compound  symmetry  system  functional  remark  result
Ga$_{24}$NbB$_7$N$_{32}$  No. 1  -  HSE06 hybrid DFT  -  enthalpy of formation -0.51 eV per atom
Ce$_2$AlN$_3$  No. 15  V$_\text{N}^{0}$  r2SCAN meta-GGA  -  change in total cell magnetization due to one vacancy 0.73 μB
KErSi$_2$O$_6$  No. 15  H$_\text{i}$  r²SCAN, against HSE06's band edges  4f levels left out  donor level below the CBM 2.26 eV; acceptor energy level E$_A$ measured from the top of the valence band 4.62 eV; deepest defect level measured from the nearest band edge 2.26 eV; formation energy of interstitial H⁺ with the Fermi level at the valence band maximum (H$_2$ gas reference) -2.15 eV
ordered Cd$_{0.5}$Zn$_{0.5}$Te  No. 33  H$_\text{i}$  r²SCAN+rVV10, against HSE06's band edges  -  deepest defect level measured from the nearest band edge 0.95 eV; donor level below the CBM 0.97 eV; acceptor energy level E$_A$ measured from the top of the valence band 0.95 eV; formation energy of interstitial H⁺ with the Fermi level at the valence band maximum 1.20 eV
PdAgAu  No. 44  -  r2SCAN meta-GGA  -  net magnetization 0.00 μB per atom
ZrGeTe  P4/nmm  -  r²SCAN+rVV10  -  elastic shear modulus 42 GPa; Young's modulus 99 GPa
HfTi$_{36}$Si$_{17}$N$_{18}$  No. 187  -  DFT (PBEsol)  -  net magnetization 0.00 μB per atom
Sc$_5$Zr$_2$Ta$_3$Os$_{10}$(110) surface  No. 12  -  r2SCAN meta-GGA  -  E$_{vac}$ − E$_F$ 3.78 eV
Ca$_6$Bi$_2$S$_9$  No. 63  -  r²SCAN+rVV10  -  net magnetization 0.00 μB per atom
Sc$_4$Hf$_3$O$_{12}$  No. 2  -  r2SCAN meta-GGA  -  elastic shear modulus 82 GPa; Young's modulus 217 GPa
BAs3O6  P-1  -  HSE06 hybrid DFT  -  computed minimum direct band gap 5.46 eV; density ρ 2.88 g/cm³
LiAgGa2O4  P63/mmc  -  r2SCAN meta-GGA  -  net magnetization 0.00 μB per atom
Ba$_2$Ca$_2$SnTe$_5$  No. 5  H$_\text{i}$  the study of a defect in DD-RSH-CAM (with r²SCAN's lattice and size correction)  -  DD-RSH-CAM donor transition level below the conduction band minimum 1.36 eV; E$_A$ − E$_{VBM}$ of the defect (DD-RSH-CAM) 1.02 eV; deepest defect level from the nearest band edge (DD-RSH-CAM) 1.02 eV; formation energy of interstitial H⁺ with the Fermi level at the valence band maximum (DD-RSH-CAM, H$_2$ gas reference) 0.71 eV
KTaW$_6$Si$_6$N$_{18}$  No. 12  -  r2SCAN meta-GGA  -  volume per atom 11.7 Å^3/atom
Mn$_2$TaSe$_6$  No. 12  -  r²SCAN+rVV10  -  formation energy of the most stable exchange antisite pair 0.05 eV
ZnIn$_2$SnN$_4$  No. 7  O$_\text{N}$  the study of a defect (r²SCAN+rVV10, against HSE06's band edges)  -  mid-gap defect formation energy in the most favourable chemical-potential limit -0.58 eV